First-principles data

Al3 As1 P2, slab cut parallel to the (100) plane, approx. thickness: 8 Å, orientation: {110} (parent cubic basis), substitution: Sb for outermost As by GGA-PBEsol → electron affinity χ 4.39 eV
Al2 As1 P1(11-20) surface (space group #160), slab thickness = 11.8 Å by r²SCAN → electron affinity χ 4.39 eV
1T-hafnium diselenide (space group #164), free-standing 2D crystal, 2-layer by HSE06@PBE → electron affinity χ 4.67 eV
Hf1 S4 Zr1 (space group #10), free-standing 2D crystal, 3-layer by optB88-vdW → electron affinity χ 5.70 eV